First-principles data

| compound | symmetry | case | method | remark | result |
|---|---|---|---|---|---|
| Y$_{3}$Rh$_{2}$AuIn$_{3}$ | P31m, #157 | Au$_\text{Rh}^{0}$, supercell of 27 atoms | PBEsol | - | density of states within about 0.4 eV of the Fermi level 0.613 states/eV per atom |
| Co3Ag2Cu2 | R3m | (11-20) surface, 6.5 Å film | EAM (force field) | - | surface energy 1.47 J/m2 |
| MgPt$_{2}$Zn$_{2}$Ga$_{2}$ | R$\bar{3}$m, #166 | - | r2SCAN | - | formation energy -0.58 eV/atom |
| Mg$_{6}$MnO$_{8}$ | Fm$\bar{3}$m, #225 | O$_\text{i}^{0}$, supercell size: 30 atoms, reference: pure elements | r2SCAN | - | formation energy 2.52 eV |
| (010)-oriented InGaBP$_{3}$ surface | Cm, #8 | slab thickness = 9.1 Å | MS1 | doubtful: it includes the strain energy of another functional's geometry | surface energy 0.58 J/m2 |
| full-Heusler Co$_{2}$MnGa | - | Ti$_\text{Ga}$, 1 of 8 replaced | PBEsol | - | density of states within about 0.4 eV of the Fermi level 0.648 states/eV per atom; spin polarisation near the Fermi level 60.12 %; net spin moment of the cell 33.15 μB; largest spin moment on one atom 2.787 μB |
| Sc$_{6}$MoO$_{12}$ | R$\bar{3}$, #148 | Sn$_\text{Sc}$, 1 of 18 replaced | PBEsol | - | net spin moment of the cell 1 μB; largest spin moment on one atom 0.399 μB |
| HfTiAu2 | C2/m | - | r2SCAN | - | mean distance from Ti to its 12 nearest neighbours 2.956 Å; mean distance from Hf to its 12 nearest neighbours 2.982 Å |